Calculated properties

Crystal & Symmetry & System & Method & Remark & Result \\
\hline
CoF$_{4}$Pd & Cmmm & - & DFT-PBE & doubtful: the run may have ended in a false, metastable or unconverged electronic or spin state & enthalpy of formation -1.39 eV atom⁻¹ \\
Cr$_{3}$Li$_{2}$O$_{8}$V & C2/m & - & PBE+U & - & volume per atom 10.5 Å³/atom \\
Ba$_{2}$O$_{6}$TaTi & P4/mmm & ε$_{biax}$ = -1.2% in the (100) plane & DFT-PBEsol & - & calculated bandgap 0.00 eV \\
MgO$_{6}$Si$_{2}$Zn & Cm & - & DFT-PBEsol & - & electron effective mass 0.38 m_0 \\
tetragonal O$_{3}$PbTi & P4mm & ε$_{biax}$ = +1% in the (001) plane & RPBE & - & calculated smallest valence-to-conduction band gap at the same k-point 2.981 eV \\
HfO$_{8}$Zr$_{3}$ & Pmm2 & ε$_{biax}$ = +3% in the (010) plane & HSE06@PBE & - & calculated bandgap 6.13 eV \\
RuScZn$_{2}$ & Fm$\bar{3}$m & - & DFT-PBE & - & a-axis lattice constant 6.286 Å; crystal density 7.402 g/cm³; mean NN distance 2.722 Å \\
As$_{2}$GaIn & P3m1 & - & PET-OMat-S+D3(BJ) (machine-learned potential) & - & volume per atom 25.8 Å³/atom \\